Calculated properties

- orthorhombic AlGa5La12 (Immm, orthorhombic): r²SCAN lanthanum 5d occupation number per atom 2.1, occupied La 5d band centre relative to EF -1.14 eV, lanthanum 4f occupation number per atom 0.1, occupied La 4f band centre relative to EF -0.73 eV, gallium 4s occupation number per atom 1.2, occupied Ga 4s band centre relative to EF -5.76 eV